DFT results

At the DD-PBE0 on HSE06 geometries level, a defect pair of a Li dopant on a Mg site and a Li dopant on a Mg site (LiMg–LiMg) in periclase (magnesium oxide) (charge -1, spin 1/2, about C2v symmetry, nucleus: Mg with 6 O at 2.09 to 2.17 Å, 4.59 Å from the atom with the most spin, mean of 2 alike) (remark: HSE06, which gave the structure, may spread the hole too far) shows a quadrupole coupling eQVzz/h of ²⁵Mg of 2.58 MHz and a net spin on the atom (in its Voronoi cell) of 0.001 electrons. According to hybrid DFT (HSE06), a defect pair of a Si dopant on an In site and a Mg dopant on an In site (SiIn–MgIn) in bixbyite indium oxide in No. 206 (charge +1, spin 1/2, on the In site with 6 O at a mean 2.18 Å and the In site with 6 O at a mean 2.19 Å, about C1 symmetry, nucleus: Mg with 5 O at 2.06 to 2.15 Å, part of the defect, 2.13 Å from the atom with the most spin) (remark: a lower, rearranged state exists) has a quadrupole coupling eQVzz/h of ²⁵Mg of 8.00 MHz, a field-gradient asymmetry η of 0.59, a net spin on the atom (in its Voronoi cell) of -0.004 electrons, a net s spin on the atom (in its PAW sphere) of -0.001 electrons and a net p spin on the atom (in its PAW sphere) of -0.001 electrons. At the hybrid DFT (HSE06) level, a defect pair of a vacant O site and a Mg dopant on a Ti site (VO–MgTi) in rutile titanium dioxide (charge -1, spin 1/2, about C1 symmetry, nucleus: Mg with 5 O at 1.95 to 2.04 Å, part of the defect, 3.38 Å from the atom with the most spin) shows a quadrupole coupling eQVzz/h of ²⁵Mg of 11.6 MHz, a field-gradient asymmetry η of 0.43 and a net spin on the atom (in its Voronoi cell) of 0.000 electrons. At the hybrid DFT (HSE06) level, Mg on Al's site next to Mg on Al's site in theta-Al2O3 in C2/m (charge 0, spin 1, on the Al site with 6 O at a mean 1.93 Å and the Al site with 6 O at a mean 1.93 Å, about Ci symmetry, nucleus: Mg with 6 O at 1.96 to 2.13 Å, part of the defect, 2.13 Å from the atom with the most spin, mean of 2 alike) (remark: the sign means little, as η is near 1) shows a quadrupole coupling eQVzz/h of ²⁵Mg of 8.70 MHz and a field-gradient asymmetry η of 0.93.